DFT results

At the r²SCAN level, Fe substituting for Ag in Ag2HgSnSe4 [Pmn21] (1 in 8) (remark: doubtful: the moment doesn't fit the electron count, so bands are partly filled on this k-mesh) shows a total magnetic moment per cell of 3.25 μ_B and a largest local magnetic moment (spin contribution) of 3.172 μ_B.
At the r2SCAN+SOC level, Rh2Au3Zn4 [P-3m1, trigonal] (remark: doubtful: it includes the strain energy of another functional's geometry) shows a formation enthalpy of -0.31 eV/atom.
At the r²SCAN level, a neutral Zn-on-Sc antisite in MgSc2Zn [P4/mmm] (32-atom cell) shows a mean radial displacement of the defect's first coordination shell (positive outward) of -0.064 Å and a largest atomic shift in the host crystal of 0.080 Å.
According to mBEEF, the (100) surface of RuPt4Pd3 [I4/mmm] (9.7 Å film) has a vacuum work function of 5.40 eV.